{"compound": "Lu2ReC2", "space_group": "No. 62", "method": "a learned potential, on slabs that it relaxed and DFT didn't", "Wulff-averaged surface energy from slabs optimized by a machine learning interatomic potential without DFT relaxation [J/m^2]": 2.117, "Wulff area fraction of the main facet family from slabs relaxed with a machine-learning potential but not with DFT [%]": 32, "flatness of the equilibrium crystal shape from slabs relaxed with a machine-learning potential rather than DFT": 1.07, "equilibrium morphology elongation (slabs optimised with an ML potential, not with DFT)": 1.07, "ECS sphericity from MLFF-relaxed slabs without DFT relaxation": 0.92}
{"compound": "HfTa2C3", "space_group": "P-3m1", "method": "a learned potential, on slabs that it relaxed and DFT didn't", "Wulff-averaged surface energy from slabs optimized by a machine learning interatomic potential without DFT relaxation [J/m^2]": 2.11, "Wulff area fraction of the main facet family from slabs relaxed with a machine-learning potential but not with DFT [%]": 100, "flatness of the equilibrium crystal shape from slabs relaxed with a machine-learning potential rather than DFT": 1.001, "equilibrium morphology elongation (slabs optimised with an ML potential, not with DFT)": 1, "ECS sphericity from MLFF-relaxed slabs without DFT relaxation": 0.81}
{"compound": "La3Nb8O24", "space_group": "C2/m", "method": "a learned potential, on slabs that it relaxed and DFT didn't", "Wulff-averaged surface energy from slabs optimized by a machine learning interatomic potential without DFT relaxation [J/m^2]": 1.18, "Wulff area fraction of the main facet family from slabs relaxed with a machine-learning potential but not with DFT [%]": 25, "flatness of the equilibrium crystal shape from slabs relaxed with a machine-learning potential rather than DFT": 1.01, "equilibrium morphology elongation (slabs optimised with an ML potential, not with DFT)": 1.04, "ECS sphericity from MLFF-relaxed slabs without DFT relaxation": 0.93}
{"compound": "C40 NbSi2", "space_group": "P6222", "method": "a learned potential, on slabs that it relaxed and DFT didn't", "Wulff-averaged surface energy from slabs optimized by a machine learning interatomic potential without DFT relaxation [J/m^2]": 2.38, "Wulff area fraction of the main facet family from slabs relaxed with a machine-learning potential but not with DFT [%]": 48, "flatness of the equilibrium crystal shape from slabs relaxed with a machine-learning potential rather than DFT": 1, "equilibrium morphology elongation (slabs optimised with an ML potential, not with DFT)": 1.09, "ECS sphericity from MLFF-relaxed slabs without DFT relaxation": 0.96}
{"compound": "Nb3As", "space_group": "No. 86", "method": "a learned potential, on slabs that it relaxed and DFT didn't", "Wulff-averaged surface energy from slabs optimized by a machine learning interatomic potential without DFT relaxation [J/m^2]": 2.34, "Wulff area fraction of the main facet family from slabs relaxed with a machine-learning potential but not with DFT [%]": 35, "flatness of the equilibrium crystal shape from slabs relaxed with a machine-learning potential rather than DFT": 1, "equilibrium morphology elongation (slabs optimised with an ML potential, not with DFT)": 1.12, "ECS sphericity from MLFF-relaxed slabs without DFT relaxation": 0.96}
{"compound": "Ti2Sn3", "space_group": "Cmce", "method": "a learned potential, on slabs that it relaxed and DFT didn't", "Wulff-averaged surface energy from slabs optimized by a machine learning interatomic potential without DFT relaxation [J/m^2]": 1.34, "Wulff area fraction of the main facet family from slabs relaxed with a machine-learning potential but not with DFT [%]": 22, "flatness of the equilibrium crystal shape from slabs relaxed with a machine-learning potential rather than DFT": 1.154, "equilibrium morphology elongation (slabs optimised with an ML potential, not with DFT)": 1.01, "ECS sphericity from MLFF-relaxed slabs without DFT relaxation": 0.96}
{"compound": "ZrTaN2", "space_group": "P4/mmm", "system": "face: (0 0 1)", "method": "a learned potential, on slabs that it relaxed and DFT didn't", "Wulff-averaged surface energy from slabs optimized by a machine learning interatomic potential without DFT relaxation [J/m^2]": 1.91, "Wulff area fraction of the main facet family from slabs relaxed with a machine-learning potential but not with DFT [%]": 55, "flatness of the equilibrium crystal shape from slabs relaxed with a machine-learning potential rather than DFT": 1, "equilibrium morphology elongation (slabs optimised with an ML potential, not with DFT)": 1.05, "ECS sphericity from MLFF-relaxed slabs without DFT relaxation": 0.86, "relative area of the {001} form in the equilibrium morphology (slabs optimised with a machine-learning force field, not by DFT) [%]": 25.6}
{"compound": "RbGaSe3", "space_group": "P21/c", "method": "a learned potential, on slabs that it relaxed and DFT didn't", "Wulff-averaged surface energy from slabs optimized by a machine learning interatomic potential without DFT relaxation [J/m^2]": 0.23, "Wulff area fraction of the main facet family from slabs relaxed with a machine-learning potential but not with DFT [%]": 47, "flatness of the equilibrium crystal shape from slabs relaxed with a machine-learning potential rather than DFT": 1.12, "equilibrium morphology elongation (slabs optimised with an ML potential, not with DFT)": 2.67, "ECS sphericity from MLFF-relaxed slabs without DFT relaxation": 0.813}
{"compound": "ZnMnCr4S8", "space_group": "No. 216", "method": "a learned potential, on slabs that it relaxed and DFT didn't", "Wulff-averaged surface energy from slabs optimized by a machine learning interatomic potential without DFT relaxation [J/m^2]": 1.06, "Wulff area fraction of the main facet family from slabs relaxed with a machine-learning potential but not with DFT [%]": 59, "flatness of the equilibrium crystal shape from slabs relaxed with a machine-learning potential rather than DFT": 1, "equilibrium morphology elongation (slabs optimised with an ML potential, not with DFT)": 1, "ECS sphericity from MLFF-relaxed slabs without DFT relaxation": 0.96}
{"compound": "InAl2P3", "space_group": "Cc", "system": "face: (3 3 -1)", "method": "a learned potential, on slabs that it relaxed and DFT didn't", "Wulff-averaged surface energy from slabs optimized by a machine learning interatomic potential without DFT relaxation [J/m^2]": 1.07, "Wulff area fraction of the main facet family from slabs relaxed with a machine-learning potential but not with DFT [%]": 32, "flatness of the equilibrium crystal shape from slabs relaxed with a machine-learning potential rather than DFT": 1.03, "equilibrium morphology elongation (slabs optimised with an ML potential, not with DFT)": 1.01, "ECS sphericity from MLFF-relaxed slabs without DFT relaxation": 0.905, "{33−1} Wulff area fraction, from slabs optimized with a machine-learned interatomic potential rather than DFT [%]": 32}
{"compound": "LiFe2P2", "space_group": "No. 139", "method": "a learned potential, on slabs that it relaxed and DFT didn't", "Wulff-averaged surface energy from slabs optimized by a machine learning interatomic potential without DFT relaxation [J/m^2]": 1.34, "Wulff area fraction of the main facet family from slabs relaxed with a machine-learning potential but not with DFT [%]": 32, "flatness of the equilibrium crystal shape from slabs relaxed with a machine-learning potential rather than DFT": 2.09, "equilibrium morphology elongation (slabs optimised with an ML potential, not with DFT)": 1, "ECS sphericity from MLFF-relaxed slabs without DFT relaxation": 0.88}
{"compound": "CuCrO2", "space_group": "P63/mmc", "method": "a learned potential, on slabs that it relaxed and DFT didn't", "Wulff-averaged surface energy from slabs optimized by a machine learning interatomic potential without DFT relaxation [J/m^2]": 1.58, "Wulff area fraction of the main facet family from slabs relaxed with a machine-learning potential but not with DFT [%]": 65, "flatness of the equilibrium crystal shape from slabs relaxed with a machine-learning potential rather than DFT": 1, "equilibrium morphology elongation (slabs optimised with an ML potential, not with DFT)": 1.607, "ECS sphericity from MLFF-relaxed slabs without DFT relaxation": 0.90}
{"compound": "alpha-MnMoO4", "space_group": "No. 12", "method": "a learned potential, on slabs that it relaxed and DFT didn't", "Wulff-averaged surface energy from slabs optimized by a machine learning interatomic potential without DFT relaxation [J/m^2]": 0.40, "Wulff area fraction of the main facet family from slabs relaxed with a machine-learning potential but not with DFT [%]": 69, "flatness of the equilibrium crystal shape from slabs relaxed with a machine-learning potential rather than DFT": 1.03, "equilibrium morphology elongation (slabs optimised with an ML potential, not with DFT)": 1.49, "ECS sphericity from MLFF-relaxed slabs without DFT relaxation": 0.81}
{"compound": "Ba3ZnNb2O9", "space_group": "No. 164", "system": "face: (0 0 1)", "method": "a learned potential, on slabs that it relaxed and DFT didn't", "Wulff-averaged surface energy from slabs optimized by a machine learning interatomic potential without DFT relaxation [J/m^2]": 1.17, "Wulff area fraction of the main facet family from slabs relaxed with a machine-learning potential but not with DFT [%]": 39, "flatness of the equilibrium crystal shape from slabs relaxed with a machine-learning potential rather than DFT": 1.14, "equilibrium morphology elongation (slabs optimised with an ML potential, not with DFT)": 1, "ECS sphericity from MLFF-relaxed slabs without DFT relaxation": 0.96, "relative area of the {001} form in the equilibrium morphology (slabs optimised with a machine-learning force field, not by DFT) [%]": 3}
{"compound": "NdAgGa3", "space_group": "No. 107", "system": "face: (0 0 1)", "method": "a learned potential, on slabs that it relaxed and DFT didn't", "Wulff-averaged surface energy from slabs optimized by a machine learning interatomic potential without DFT relaxation [J/m^2]": 1.17, "Wulff area fraction of the main facet family from slabs relaxed with a machine-learning potential but not with DFT [%]": 62, "flatness of the equilibrium crystal shape from slabs relaxed with a machine-learning potential rather than DFT": 1, "equilibrium morphology elongation (slabs optimised with an ML potential, not with DFT)": 1.17, "ECS sphericity from MLFF-relaxed slabs without DFT relaxation": 0.93, "relative area of the {001} form in the equilibrium morphology (slabs optimised with a machine-learning force field, not by DFT) [%]": 6.6}
{"compound": "kagome-staircase Ni3V2O8", "method": "a learned potential, on slabs that it relaxed and DFT didn't", "Wulff-averaged surface energy from slabs optimized by a machine learning interatomic potential without DFT relaxation [J/m^2]": 1.18, "Wulff area fraction of the main facet family from slabs relaxed with a machine-learning potential but not with DFT [%]": 37, "flatness of the equilibrium crystal shape from slabs relaxed with a machine-learning potential rather than DFT": 1.03, "equilibrium morphology elongation (slabs optimised with an ML potential, not with DFT)": 1.088, "ECS sphericity from MLFF-relaxed slabs without DFT relaxation": 0.95}
{"compound": "Mg3WN4", "space_group": "No. 31", "method": "a learned potential, on slabs that it relaxed and DFT didn't", "Wulff-averaged surface energy from slabs optimized by a machine learning interatomic potential without DFT relaxation [J/m^2]": 1.52, "Wulff area fraction of the main facet family from slabs relaxed with a machine-learning potential but not with DFT [%]": 46, "flatness of the equilibrium crystal shape from slabs relaxed with a machine-learning potential rather than DFT": 1.229, "equilibrium morphology elongation (slabs optimised with an ML potential, not with DFT)": 1.27, "ECS sphericity from MLFF-relaxed slabs without DFT relaxation": 0.86}
{"compound": "AuTi5N4", "space_group": "No. 194", "method": "a learned potential, on slabs that it relaxed and DFT didn't", "Wulff-averaged surface energy from slabs optimized by a machine learning interatomic potential without DFT relaxation [J/m^2]": 2.39, "Wulff area fraction of the main facet family from slabs relaxed with a machine-learning potential but not with DFT [%]": 31.1, "flatness of the equilibrium crystal shape from slabs relaxed with a machine-learning potential rather than DFT": 1.04, "equilibrium morphology elongation (slabs optimised with an ML potential, not with DFT)": 1, "ECS sphericity from MLFF-relaxed slabs without DFT relaxation": 0.95}
{"compound": "Na2Cu(C3H2O3N3)4·6H2O", "space_group": "No. 2", "method": "a learned potential, on slabs that it relaxed and DFT didn't", "Wulff-averaged surface energy from slabs optimized by a machine learning interatomic potential without DFT relaxation [J/m^2]": 0.28, "Wulff area fraction of the main facet family from slabs relaxed with a machine-learning potential but not with DFT [%]": 39, "flatness of the equilibrium crystal shape from slabs relaxed with a machine-learning potential rather than DFT": 2.13, "equilibrium morphology elongation (slabs optimised with an ML potential, not with DFT)": 1.23, "ECS sphericity from MLFF-relaxed slabs without DFT relaxation": 0.76}
{"compound": "KPdGa2Ge", "space_group": "No. 20", "system": "face: (0 1 0)", "method": "a learned potential, on slabs that it relaxed and DFT didn't", "Wulff-averaged surface energy from slabs optimized by a machine learning interatomic potential without DFT relaxation [J/m^2]": 0.71, "Wulff area fraction of the main facet family from slabs relaxed with a machine-learning potential but not with DFT [%]": 18, "flatness of the equilibrium crystal shape from slabs relaxed with a machine-learning potential rather than DFT": 1.097, "equilibrium morphology elongation (slabs optimised with an ML potential, not with DFT)": 1, "ECS sphericity from MLFF-relaxed slabs without DFT relaxation": 0.96, "relative area of the {010} form in the equilibrium morphology (slabs optimised with a machine-learning force field, not by DFT) [%]": 6}
{"compound": "InGa2AlO6", "space_group": "No. 33", "method": "a learned potential, on slabs that it relaxed and DFT didn't", "Wulff-averaged surface energy from slabs optimized by a machine learning interatomic potential without DFT relaxation [J/m^2]": 1.57, "Wulff area fraction of the main facet family from slabs relaxed with a machine-learning potential but not with DFT [%]": 35, "flatness of the equilibrium crystal shape from slabs relaxed with a machine-learning potential rather than DFT": 1, "equilibrium morphology elongation (slabs optimised with an ML potential, not with DFT)": 1.19, "ECS sphericity from MLFF-relaxed slabs without DFT relaxation": 0.94}
{"compound": "schreibersite (Fe3P)", "method": "a learned potential, on slabs that it relaxed and DFT didn't", "Wulff-averaged surface energy from slabs optimized by a machine learning interatomic potential without DFT relaxation [J/m^2]": 2.15, "Wulff area fraction of the main facet family from slabs relaxed with a machine-learning potential but not with DFT [%]": 36, "flatness of the equilibrium crystal shape from slabs relaxed with a machine-learning potential rather than DFT": 1, "equilibrium morphology elongation (slabs optimised with an ML potential, not with DFT)": 1.08, "ECS sphericity from MLFF-relaxed slabs without DFT relaxation": 0.95}
{"compound": "m-LaVO4", "method": "a learned potential, on slabs that it relaxed and DFT didn't", "Wulff-averaged surface energy from slabs optimized by a machine learning interatomic potential without DFT relaxation [J/m^2]": 0.79, "Wulff area fraction of the main facet family from slabs relaxed with a machine-learning potential but not with DFT [%]": 41, "flatness of the equilibrium crystal shape from slabs relaxed with a machine-learning potential rather than DFT": 1.1, "equilibrium morphology elongation (slabs optimised with an ML potential, not with DFT)": 1.42, "ECS sphericity from MLFF-relaxed slabs without DFT relaxation": 0.888}
{"compound": "MnPdGe", "space_group": "P-62m", "system": "face: (1 1 0)", "method": "a learned potential, on slabs that it relaxed and DFT didn't", "Wulff-averaged surface energy from slabs optimized by a machine learning interatomic potential without DFT relaxation [J/m^2]": 1.40, "Wulff area fraction of the main facet family from slabs relaxed with a machine-learning potential but not with DFT [%]": 50, "flatness of the equilibrium crystal shape from slabs relaxed with a machine-learning potential rather than DFT": 1.08, "equilibrium morphology elongation (slabs optimised with an ML potential, not with DFT)": 1, "ECS sphericity from MLFF-relaxed slabs without DFT relaxation": 0.96, "relative area of the {110} form in the equilibrium morphology (slabs optimised with a machine-learning force field, not by DFT) [%]": 13}